* chromium titanium oxide (CrTiO4) (I4_1md, no. 109): r2SCAN+U density 4.55 g/cm³, energy above competing phases 52 meV/atom, states at Fermi level 0.04 per eV per atom